Simulation summary

Q: What does r²SCAN+rVV10 with HSE06 band edges give for tin replacing antimony in Ba$_{4}$Sb$_{4}$Ti (space group No. 137)?
A: The zero-phonon line for hole capture in charge state -1 is 0.65 eV, the Franck–Condon relaxation energy on hole trapping by the -1 charge state is 0.18 eV, the average phonon energy ⟨ħω⟩ for hole trapping at a defect of charge -1 is 20 meV, the lower-bound Huang-Rhys factor for capture of a hole by the defect with charge -1 is 8.8, the classical activation barrier to radiationless hole capture at a centre of charge -1 is 0.31 eV and the E$_{em}$ (radiative h⁺ capture, initial charge -1) is 0.47 eV.